Compound  Symmetry  System  Functional  Remark  Result
ordered YAs<sub>0.75</sub>Sb<sub>0.25</sub>  Cmmm  -  MS-B86bl  doubtful: it includes the strain energy of another functional's geometry  formation enthalpy -1.50 eV per atom
PdNi4Cu4  I4/mmm  (001) surface, 3.5 Å film  DFT (PBEsol)  -  largest single-site spin moment (m<sub>max</sub>) 0.635 Bohr magnetons
In<sub>3</sub>AlN<sub>3</sub>P  P3m1  -  HSE06 hybrid DFT  -  computed electronic band gap 0.00 eV
RbPd<sub>2</sub>F<sub>5</sub>  Imma  neutral rubidium monovacancy, 32-atom cell  HISS  doubtful: the run may have ended in a false, metastable or unconverged electronic or spin state  density of states within about 0.4 eV of the Fermi energy 0.185 states/eV per atom